When a-CoAl (melt-quenched, begun with parallel moments, atoms at rest) is calculated with r²SCAN + Kubo-Greenwood on PBEsol geometries (remark: the same calculation in PBEsol missed its lab check on glasses; this functional tends to overestimate metals' moments; a learned potential made the glass), the residual resistivity of one spin channel alone (spin parallel to the starting moments) is 270 μΩ cm and the residual resistivity of one spin channel alone (spin antiparallel to the starting moments) is 660 μΩ cm.

When a nearest-neighbor B_{Si}–Zn_{Si} pair in elemental silicon (Si) (spin-polarized, total moment 0 μB at charge state -1 and 1 μB at charge state -2) is calculated with DFT (r2SCAN) (remark: the pair isn't bound at some charges; the carrier changes its orbital on the way; such barriers missed their lab check, and real ones can be far lower), the classical electron capture barrier at charge -1 from the configuration coordinate diagram is 0.00 eV, the activation barrier for capture of an electron at charge -1, Marcus model is 0.00 eV and the Marcus barrier height for hole trapping at the defect with charge -2 is 0.18 eV.

We ran DFT (r2SCAN) on the tetragonal P42/nmc phase of Hf₀.₅Zr₀.₅O₂ with Gd (6.25% of cation sites) and Si (3.12% of cation sites), charge-balanced by vacancies on 1.56% of the O sublattice (relaxed lattice parameters and positions (zero stress), one Zr₁₅Hf₁₄Gd₂SiO₆₃ SQS, no configurational averaging) (remark: the same calculation in r2SCAN+rVV10 missed its lab check; the tetragonal cell has distorted in this method) and found that its relative energy (polar Pca2_1 phase = 0) is -14.3 meV per formula unit.

When the gas-phase reaction SbH2(OiPr) → SbH2(OH) + propene is calculated with transition-state theory on r²SCAN-D4//PBE0-D3(BJ) (remark: not checked against measurements), the log10 of the HPL rate constant k∞ in s⁻¹ at 200 °C is -11.2, the log10 of the HPL rate constant k∞ in s⁻¹ at 300 °C is -6.8 and the log10 of the HPL rate constant k∞ in s⁻¹ at 400 °C is -3.7.